First-principles data

Q: What does HSE06 on r2SCAN geometries give for an O atom (bonded to 1 In, 1 Ga and 2 Zn; 3.43 Å from the defect) at interstitial H (charge +1; as a hydroxyl; nearest metals Zn at 2.3 Å, Zn at 2.4 Å, Zn at 2.6 Å, In at 2.8 Å and Zn at 3.0 Å) in amorphous InGaZnO_x (In/Ga/Zn molar ratio 5/1/3) (remark: such values missed their lab check; a learned potential made the glass)?
A: The quadrupole coupling C_Q of ¹⁷O is 3.10 MHz.